DFT results

A Ga atom (neighbours O at 1.81, 1.87 and 1.87 Å; H at 1.61 Å; nearest metal Zn at 3.03 Å; 1.61 Å from the defect) at an O vacancy holding one H (charge -1; as H on metal; the missing O was bonded to 2 Ga and 1 Zn; nearest metals Zn at 1.7 Å, Ga at 1.7 Å, Ga at 2.9 Å, Ga at 3.5 Å and In at 3.8 Å) in reduced-density amorphous InGaZnO4 (ρ = 4.75 g cm⁻³) was studied in r²SCAN ΔSCF (remark: not checked against measurements; a learned potential made the glass; metals trap two of the electrons, and in HSE06 such forms are almost never as stable as charge +1; without the cell's charged background, about 0.2 eV higher per unit of positive charge), where its Ga 2p chemical shift in binding energy, referenced to the average of all Ga sites in the defect-free film equals -0.23 eV.